DFT results

Ti(CH3NCH2)(N(CH3)2)Cl2 adsorbed on Al-terminated γ-TiAl(110) | optB88-vdW//rev-vdW-DF2 (remark: the same calculation in rev-vdW-DF2 missed its lab check) | formation energy referenced to solid Ti and gas-phase CH4, NH3, HCl and H2 -2.06 eV
the Σ19 (532)[-111] symmetric tilt grain boundary in bcc Fe | RPBE (remark: not checked against measurements; may depend on the cell's size) | interfacial work of separation 3.44 J/m²
single O2 molecule in an interstitial position in amorphous 1:1 In-Ga oxide | HSE (remark: a learned potential made the glass; not checked against measurements, and a related check on crystals missed) | standard deviation of the transition level ε(0/-2) over void-adjacent sites 0.25 eV | standard deviation of the transition level ε(0/-1) over void-adjacent sites 0.29 eV | standard deviation of the transition level ε(-1/-2) over void-adjacent sites 0.41 eV
gas-phase dissociative ionization e⁻ + GeMe2Et → GeMe2⁺ + C2H5 + 2 e⁻ | B2GP-PLYP-D3(BJ)//ωB97X-D3(BJ) (remark: not checked against measurements) | thermochemical threshold Eth(0 K) 9.71 eV
a free-standing (001) film of 6 cation layers cut from tetragonal (P42/nmc) HfO2, indexed on a 3.6 × 3.6 × 5.2 Å cell, with 1 × (O replaced by 2 Cl) on each face per 25 Å² cell | r2SCAN+rVV10 (remark: not checked against measurements; the film left that phase as it relaxed, and what it became depends on the search) | mean bond length in cation plane 1 from the higher-E_vac surface 2.163 Å | mean bond length in cation plane 2 from the higher-E_vac surface 2.105 Å | mean bond length in cation plane 3 from the higher-E_vac surface 2.108 Å | mean bond length in cation plane 4 from the higher-E_vac surface 2.108 Å | mean bond length in cation plane 5 from the higher-E_vac surface 2.123 Å | mean bond length in cation plane 6 from the higher-E_vac surface 2.138 Å
low-density a-InGaZnO4 model with ρ = 5.24 g·cm⁻³, O atom (bonded to 1 In and 2 Zn at 1.83 to 2.11 Å), no defects, quench #6 | LAK on r2SCAN geometries (remark: such values missed their lab check; a learned potential made the glass) | NQCC C_Q for ¹⁷O 4.66 MHz
methylated amorphous SiO2 as a model for SiOCH, with 2.8 Si–CH3 nm⁻² and 1.4 OH nm⁻², reaction Ru(tmm)(CO)3 → Ru(tmm)(CO)2* + CO (Ru(tmm)(CO)3 = tricarbonyl(trimethylenemethane)ruthenium) at a full inhibitor layer of butylphosphonic acid (bound by BuPO3H2 + OH* → PC4H10O3* + H2O; 0.7 per nm²), 1.45 nm² supercell, gas pressure 10 Pa | transition-state theory on HSE06-D3(BJ)//r2SCAN+rVV10 (remark: not checked against measurements; one patch of a glass that a learned potential made; the slab may have a lower form; with estimated vibrations) | log10 of net reaction events per site per second at 150 °C, disregarding competing reactions -16.2 | log10 of net reaction events per site per second at 250 °C, disregarding competing reactions -13.2 | log10 of net reaction events per site per second at 350 °C, disregarding competing reactions -11.2
amorphous mixed oxide of indium, gallium and zinc in the atomic proportions 2:1:2, Zn atom (neighbours O at 2.05, 2.09, 2.10, 2.18 and 2.20 Å; nearest metal Zn at 3.00 Å), no defects, quench #2 | r²SCAN (remark: not checked against measurements; a learned potential made the glass) | initial-state chemical shift of the Zn 1s binding energy from its mean in the defect-free film 0.31 eV